First-principles data

With r2SCAN+rVV10, we obtain for tetragonal Ag1 Cs3 F6 [I4/mmm] a net magnetic moment μ of 0.0 μ_B/atom.
Calculations on Li2CoO2(O2) [P-3m1] with r2SCAN+U yield a net magnetic moment μ of 0.1 μ_B/atom.
With r²SCAN, we obtain for orthorhombic Cl4 Mg1 Na2 [Pbam] a net magnetic moment μ of 0.0 μ_B/atom.
With GGA-PBE, we obtain for MgTaB4 [P6/mmm] a net magnetic moment μ of 0.0 μ_B/atom.
With r²SCAN, we obtain for hexagonal Be1 Ge2 Ir3 Mn3 [P-62m] a net magnetic moment μ of 1.4 μ_B/atom.
With r2SCAN+U, we obtain for tetragonal F6 Mn1 Pd1 Tl2 [I4/mmm] a net magnetic moment μ of 0.0 μ_B/atom.
Calculations on BiBr [C2/m] with GGA-PBE yield a net magnetic moment μ of 0.0 μ_B/atom.
Calculations on orthorhombic Cu1 Na2 Sb1 [Cmcm] with r²SCAN yield a net magnetic moment μ of 0.0 μ_B/atom.
Calculations on tetragonal potassium hexachlorohafnate [P4/mnc] with GGA-PBE yield a net magnetic moment μ of 0.0 μ_B/atom.
Calculations on cubic Cu3 Mg4 Na1 O12 [Im-3] with r²SCAN yield a net magnetic moment μ of 0.3 μ_B/atom.
With r2SCAN+D4, we obtain for monoclinic Li2ZrO3 [C2/c] a net magnetic moment μ of 0.0 μ_B/atom.
Calculations on tetragonal Mn4 Pd1 Te4 [I-42m] with r2SCAN+rVV10 yield a net magnetic moment μ of 0.0 μ_B/atom.